Calculations on AlP (F-43m) with C on 1.56% of the P sites (3.8×10²⁰ cm⁻³) (periodic array of neutral dopants, at the undoped r2SCAN lattice, no spin-orbit coupling) with TASK on r2SCAN geometries (remark: not checked against measurements) yield an Ω_cell × rms hole–dopant matrix element Mkk′ for k and k′ 0.50 Å⁻¹ apart at 0.12 eV from the band edge of 11 eV Å³.